Relaxed structures from a DFT study of Hf on Ge's site next to P on Ge's site in GeO2 (P3121)

They can include metastable forms, forms that only their symmetry keeps from distorting, and reference structures, such as a clean host or a free molecule. Many lattices were held, and may come from another functional. Learned potentials proposed many of the starting structures, and made any amorphous part.

A supercell with the defect (22 Ge, 1 Hf, 48 O and 1 P atoms, charge +1), relaxed in r2SCAN:
72
Lattice="0 -8.6383 -5.6746 0 8.6383 -5.6746 9.9746 0 5.6746" pbc="T T T"
Ge 2.364 0 -9.374
O 1.284 -1.288 -8.931
O 0.736 -3.895 -8.105
O 3.384 0.375 -7.985
Ge 1.389 -2.375 -7.563
Ge 3.812 1.98 -7.47
O 3.041 -2.622 -7.053
O 0.514 1.67 -7.01
O 5.465 1.802 -6.781
O 0.542 -1.713 -6.18
O 5.512 -1.715 -6.189
O 0.501 6.997 -6.221
O 2.962 2.636 -6.107
Ge 3.859 -1.944 -5.657
Ge 1.297 2.389 -5.618
P 6.226 2.357 -5.552
Ge 1.508 -6.258 -5.531
O 8.168 -0.312 -5.293
O 0.681 3.962 -5.193
O 0.757 -4.725 -5.15
O 3.255 -0.383 -5.14
O 5.64 3.697 -5.091
O 6.15 1.348 -4.378
O 3.713 -3.026 -4.286
O 8.684 -2.863 -4.302
O 3.685 5.569 -4.344
O 1.185 1.336 -4.215
O 1.381 -7.254 -4.102
Ge 4.764 -4.324 -3.782
Ge 2.242 0.01 -3.762
Ge 7.237 0.011 -3.841
Ge 4.64 4.281 -3.706
O 1.208 -1.315 -3.301
O 6.18 -1.262 -3.31
O 8.709 3.015 -3.267
O 3.768 -5.642 -3.203
O 3.63 2.963 -3.218
O 8.228 0.423 -2.48
O 0.743 -3.905 -2.378
O 5.752 -3.904 -2.402
O 5.717 4.649 -2.391
O 3.223 0.372 -2.35
Ge 1.369 -2.348 -1.897
Ge 6.377 -2.347 -1.932
Ge 8.856 1.948 -1.889
Ge 6.313 6.228 -1.909
Hf 8.811 -6.788 -1.819
Ge 3.863 1.908 -1.829
O 8.032 -2.644 -1.459
O 3.02 -2.579 -1.388
O 5.546 1.687 -1.417
O 7.977 6.01 -1.423
O 0.633 1.635 -1.161
O 5.543 -1.738 -0.514
O 8.013 2.563 -0.486
O 3.146 2.63 -0.403
O 7.662 -6.066 -0.329
Ge 8.856 -1.986 -0.056
Ge 8.819 6.745 -0.077
Ge 3.883 -1.945 -0.008
Ge 6.355 2.331 0.006
O 8.125 -0.463 0.375
O 5.76 3.891 0.52
O 3.322 -0.393 0.561
O 8.677 -3.03 1.342
O 6.168 1.258 1.386
Ge 7.127 -0.156 1.774
Ge 9.736 -4.301 1.907
Ge 9.677 4.421 1.861
O 6.072 -1.438 2.321
O 8.67 3.123 2.415
O 8.153 0.194 3.139

A supercell with the defect (22 Ge, 1 Hf, 48 O and 1 P atoms, charge +1), relaxed in HSE06:
72
Lattice="0 -8.6383 -5.6746 0 8.6383 -5.6746 9.9746 0 5.6746" pbc="T T T"
Ge 2.37 -0.006 -9.374
O 1.3 -1.281 -8.913
O 0.734 -3.875 -8.122
O 3.382 0.387 -7.999
Ge 1.38 -2.371 -7.562
Ge 3.81 1.974 -7.473
O 3.013 -2.622 -7.034
O 0.495 1.681 -6.999
O 5.446 1.792 -6.769
O 0.515 -1.725 -6.198
O 5.486 -1.732 -6.206
O 0.474 6.99 -6.238
O 2.947 2.62 -6.129
Ge 3.852 -1.961 -5.657
Ge 1.297 2.381 -5.623
Ge 1.501 -6.27 -5.53
P 6.219 2.337 -5.548
O 8.159 -0.341 -5.273
O 0.688 3.939 -5.18
O 0.771 -4.746 -5.126
O 3.252 -0.416 -5.127
O 5.64 3.67 -5.072
O 6.159 1.323 -4.383
O 3.705 5.55 -4.36
O 3.73 -3.047 -4.301
O 8.701 -2.884 -4.323
O 1.206 1.323 -4.238
O 1.4 -7.271 -4.117
Ge 4.768 -4.336 -3.785
Ge 2.247 0.007 -3.767
Ge 7.243 0.002 -3.833
Ge 4.646 4.277 -3.706
O 1.221 -1.302 -3.286
O 6.2 -1.261 -3.289
O 8.731 3.023 -3.254
O 3.787 -5.642 -3.188
O 3.642 2.976 -3.202
O 8.229 0.444 -2.493
O 0.738 -3.88 -2.39
O 5.752 -3.895 -2.424
O 3.221 0.392 -2.371
O 5.715 4.671 -2.409
Ge 6.368 -2.355 -1.931
Ge 1.358 -2.338 -1.896
Ge 8.853 1.953 -1.891
Ge 6.304 6.234 -1.913
Hf 8.805 -6.776 -1.823
Ge 3.857 1.909 -1.833
O 2.993 -2.567 -1.371
O 8.008 -2.644 -1.444
O 5.524 1.692 -1.408
O 7.953 6.026 -1.414
O 0.608 1.644 -1.146
O 5.518 -1.759 -0.531
O 7.989 2.554 -0.508
O 3.123 2.607 -0.419
O 7.647 -6.081 -0.336
Ge 8.846 -2 -0.057
Ge 8.809 6.736 -0.078
Ge 3.876 -1.958 -0.008
Ge 6.348 2.32 -0.001
O 8.122 -0.492 0.391
O 5.752 3.86 0.529
O 3.323 -0.422 0.579
O 8.696 -3.05 1.323
O 6.185 1.244 1.363
Ge 7.135 -0.155 1.776
Ge 9.746 -4.303 1.907
Ge 9.688 4.418 1.855
O 6.089 -1.423 2.335
O 8.689 3.131 2.419
O 8.154 0.217 3.127

A supercell with the defect (22 Ge, 1 Hf, 48 O and 1 P atoms, charge +1), relaxed in PBEsol:
72
Lattice="0 -8.6383 -5.6746 0 8.6383 -5.6746 9.9746 0 5.6746" pbc="T T T"
Ge 2.364 0.001 -9.376
O 1.275 -1.291 -8.943
O 0.737 -3.898 -8.093
O 3.381 0.367 -7.975
Ge 1.391 -2.368 -7.563
Ge 3.804 1.981 -7.47
O 3.051 -2.622 -7.062
O 0.526 1.673 -7.018
O 5.466 1.795 -6.791
O 0.551 -1.701 -6.171
O 5.522 -1.708 -6.176
O 0.508 7.005 -6.211
O 2.969 2.648 -6.096
Ge 3.861 -1.941 -5.655
Ge 1.295 2.396 -5.614
P 6.225 2.358 -5.551
Ge 1.511 -6.259 -5.532
O 8.169 -0.303 -5.302
O 0.764 -4.715 -5.159
O 0.683 3.98 -5.2
O 3.257 -0.371 -5.149
O 5.642 3.713 -5.095
O 6.146 1.35 -4.363
O 3.704 -3.021 -4.276
O 8.672 -2.857 -4.295
O 3.668 5.574 -4.332
O 1.176 1.345 -4.204
O 1.372 -7.25 -4.094
Ge 4.762 -4.324 -3.782
Ge 2.243 0.016 -3.763
Ge 7.246 0.01 -3.837
Ge 4.638 4.287 -3.7
O 1.2 -1.313 -3.309
O 6.175 -1.262 -3.314
O 8.705 3.014 -3.278
O 3.755 -5.647 -3.214
O 3.621 2.962 -3.225
O 8.238 0.415 -2.468
O 0.746 -3.91 -2.367
O 5.75 -3.912 -2.392
O 5.719 4.644 -2.379
O 3.226 0.365 -2.342
Ge 1.369 -2.342 -1.896
Ge 6.377 -2.348 -1.931
Ge 8.859 1.955 -1.888
Ge 6.311 6.234 -1.909
Hf 8.814 -6.789 -1.819
Ge 3.867 1.909 -1.829
O 8.041 -2.652 -1.47
O 3.028 -2.581 -1.396
O 5.557 1.683 -1.427
O 7.984 6.007 -1.437
O 0.638 1.632 -1.168
O 5.552 -1.736 -0.501
O 8.022 2.572 -0.476
O 3.158 2.634 -0.394
O 7.672 -6.065 -0.331
Ge 8.858 -1.988 -0.06
Ge 8.818 6.744 -0.08
Ge 3.884 -1.945 -0.005
Ge 6.356 2.331 0.007
O 8.125 -0.456 0.362
O 5.762 3.9 0.513
O 3.327 -0.38 0.554
O 8.673 -3.026 1.347
O 6.165 1.263 1.395
Ge 7.131 -0.158 1.772
Ge 9.742 -4.298 1.906
Ge 9.679 4.429 1.864
O 6.06 -1.438 2.313
O 8.673 3.123 2.417
O 8.161 0.188 3.14

A supercell with the defect (22 Ge, 1 Hf, 48 O and 1 P atoms, charge +1), relaxed in RPBE:
72
Lattice="0 -8.6383 -5.6746 0 8.6383 -5.6746 9.9746 0 5.6746" pbc="T T T"
Ge 2.343 0.006 -9.377
O 1.24 -1.294 -8.95
O 0.745 -3.931 -8.08
O 3.392 0.351 -7.976
Ge 1.395 -2.38 -7.561
Ge 3.819 1.979 -7.472
O 3.073 -2.637 -7.075
O 0.553 1.648 -7.02
O 5.512 1.799 -6.815
O 0.573 -1.681 -6.156
O 5.546 -1.682 -6.167
O 0.541 7.016 -6.196
O 2.996 2.666 -6.083
Ge 3.868 -1.922 -5.659
Ge 1.307 2.408 -5.61
P 6.244 2.389 -5.557
Ge 1.513 -6.243 -5.539
O 8.187 -0.27 -5.311
O 0.747 -4.688 -5.187
O 3.26 -0.335 -5.161
O 0.694 4.009 -5.21
O 5.643 3.753 -5.124
O 6.137 1.385 -4.355
O 3.675 -3.003 -4.267
O 8.651 -2.841 -4.278
O 3.634 5.586 -4.317
O 1.147 1.357 -4.184
O 1.334 -7.239 -4.092
Ge 4.753 -4.312 -3.78
Ge 2.232 0.018 -3.758
Ge 7.242 0.02 -3.838
Ge 4.625 4.292 -3.7
O 1.175 -1.32 -3.316
O 6.147 -1.253 -3.32
O 8.676 3.004 -3.283
O 3.726 -5.64 -3.224
O 3.602 2.955 -3.231
O 8.257 0.383 -2.458
O 0.76 -3.944 -2.368
O 5.759 -3.929 -2.379
O 5.735 4.62 -2.377
O 3.245 0.336 -2.333
Ge 1.38 -2.361 -1.899
Ge 6.383 -2.347 -1.928
Ge 8.872 1.943 -1.883
Ge 6.326 6.225 -1.906
Hf 8.823 -6.79 -1.821
Ge 3.879 1.899 -1.824
O 8.059 -2.662 -1.471
O 3.054 -2.611 -1.409
O 5.582 1.665 -1.423
O 8.011 5.979 -1.436
O 0.666 1.619 -1.192
O 5.569 -1.714 -0.486
O 8.051 2.594 -0.459
O 3.176 2.662 -0.387
O 7.703 -6.02 -0.313
Ge 8.865 -1.968 -0.052
Ge 8.834 6.757 -0.077
Ge 3.884 -1.934 -0.006
Ge 6.37 2.352 0.017
O 8.138 -0.415 0.36
O 3.32 -0.353 0.538
O 5.778 3.943 0.505
O 8.639 -3.011 1.364
O 6.149 1.291 1.426
Ge 7.123 -0.146 1.779
Ge 9.721 -4.298 1.902
Ge 9.666 4.428 1.865
O 6.041 -1.436 2.313
O 8.636 3.119 2.399
O 8.175 0.165 3.154
